rhombohedral yttrium oxyfluoride (space group R-3m), C_Y defect | HSE06 | nearest-neighbour distance d_NN of C (neighbour: O), charge +1 1.27 angstrom | off-center displacement of C (charge state +1) 1.27 angstrom | nearest-neighbour distance d_NN of C (neighbour: O), charge -1 1.32 angstrom | off-center displacement of C (charge state -1) 1.53 angstrom | nearest-neighbour distance d_NN of C (neighbour: O), charge -3 1.27 angstrom | off-center displacement of C (charge state -3) 1.95 angstrom
HfZrO4 (space group P21), C on O's site, an ordered alloy, on the 2a site with 2 Zr + 2 Hf + 4 O neighbours at a mean 2.38 Å | r2SCAN (remark: this charge state isn't settled) | nearest-neighbour distance d_NN of C (neighbour: O), charge +6 1.38 angstrom | off-center displacement of C (charge state +6) 1.87 angstrom | nearest-neighbour distance d_NN of C (neighbour: O), charge +4 1.42 angstrom | off-center displacement of C (charge state +4) 1.43 angstrom | nearest-neighbour distance d_NN of C (neighbour: O), charge +3 1.40 angstrom | off-center displacement of C (charge state +3) 1.51 angstrom
low quartz (silicon dioxide), C_O defect | DD-RSH-CAM (remark: this charge state isn't settled) | nearest-neighbour distance d_NN of C (neighbour: O), charge +4 1.09 angstrom | off-center displacement of C (charge state +4) 0.83 angstrom | nearest-neighbour distance d_NN of C (neighbour: O), charge +2 1.25 angstrom | off-center displacement of C (charge state +2) 0.60 angstrom | nearest-neighbour distance d_NN of C (neighbour: Si), charge 0 1.79 angstrom | off-center displacement of C (charge state 0) 0.11 angstrom
β-Ga2O3 (space group C2/m), C on Ga's site, on the 4i site with 4 O neighbours at a mean 1.85 Å | r2SCAN | nearest-neighbour distance d_NN of C (neighbour: O), charge +1 1.27 angstrom | off-center displacement of C (charge state +1) 0.54 angstrom
ferroelectric LiNbO3 (space group R3c), C on Nb's site | DD-RSH-CAM | nearest-neighbour distance d_NN of C (neighbour: O), charge +3 1.24 angstrom | off-center displacement of C (charge state +3) 1.28 angstrom | nearest-neighbour distance d_NN of C (neighbour: O), charge +2 1.24 angstrom | off-center displacement of C (charge state +2) 1.28 angstrom | nearest-neighbour distance d_NN of C (neighbour: O), charge -1 1.28 angstrom | off-center displacement of C (charge state -1) 1.05 angstrom
YAG (yttrium aluminum garnet), C_O defect | r2SCAN (remark: this charge state isn't settled) | nearest-neighbour distance d_NN of C (neighbour: O), charge +1 1.51 angstrom | off-center displacement of C (charge state +1) 0.64 angstrom
bixbyite In2O3 (space group Ia-3), C on O's site | r2SCAN | nearest-neighbour distance d_NN of C (neighbour: O), charge +4 1.31 angstrom | off-center displacement of C (charge state +4) 2.03 angstrom
hafnia (space group Pca2_1), C_Hf defect | r2SCAN (remark: this charge state isn't settled) | nearest-neighbour distance d_NN of C (neighbour: O), charge -4 1.31 angstrom | off-center displacement of C (charge state -4) 2.09 angstrom
bixbyite scandia, C_i defect | r2SCAN | nearest-neighbour distance d_NN of C (neighbour: O), charge +4 1.28 angstrom | nearest-neighbour distance d_NN of C (neighbour: O), charge +1 1.39 angstrom
rutile TiO2 (space group P42/mnm), interstitial C | r2SCAN (remark: this charge state isn't settled) | nearest-neighbour distance d_NN of C (neighbour: O), charge +4 1.29 angstrom | nearest-neighbour distance d_NN of C (neighbour: O), charge +3 1.29 angstrom | nearest-neighbour distance d_NN of C (neighbour: O), charge 0 1.38 angstrom